compound  symmetry  method  remark  average Ga-site bond length (4 nearest neighbors) [Å]
GaSBr  C2/m  HSE06+D3  -  2.317
monoclinic Ga2CdTe2Se2  C2  hybrid DFT (HSE06)  -  2.533
tetragonal GaHg2CuS4  I-4  DFT (r2SCAN)  doubtful: two programs disagree under PBEsol  2.298
monoclinic GaInPSb  P21/m  DFT (PBEsol)  -  2.473
monoclinic Ga4SiGe3P4  Cm  DFT (r2SCAN)  -  2.387
monoclinic Ga2SrO4  C2  DFT (r2SCAN)  -  1.841
monoclinic SnZnGa2N4  Pm  DFT (PBEsol)  -  1.975